CsPt₄Cd₄ (space group P4/mmm, No. 123) by r2SCAN => formation energy -0.2 eV/atom
InReO4 (space group C2/c) by r2SCAN => formation energy -1.6 eV/atom
GaZr₆N₄ (space group Cmcm, No. 63) by r2SCAN => formation energy -1.6 eV/atom
NdTe₃ (space group P2₁/m, No. 11) by r2SCAN+D4 => formation energy -1.0 eV/atom
HgSi7(P2O7)8 (space group P-1), no spin by r2SCAN => formation energy -2.4 eV/atom
Na₂Zn₂Al₇P₉ (space group Imm2, No. 44) by r2SCAN+rVV10 => formation energy -0.6 eV/atom
Hf₂BBi (space group P6₃/mmc, No. 194) by r2SCAN+rVV10 => formation energy -0.6 eV/atom
Sc₇W₃O₂₀ (space group P2/c, No. 13) by r2SCAN+U => formation energy -3.2 eV/atom
BaTaO₃ (space group Pn3̄, No. 201) by r2SCAN => formation energy -3.0 eV/atom
CaSb (space group P6̄2m, No. 189) by r2SCAN => formation energy -1.1 eV/atom
orthorhombic CaF₂ by r2SCAN+rVV10 => formation energy -4.3 eV/atom [expt.: CaF2 (Fm-3m): formation enthalpy -1219.6 kJ/mol, or -4.2134 eV/atom]
ScHf₂N₂S₂ (space group R3̄m, No. 166) by r2SCAN => formation energy -2.0 eV/atom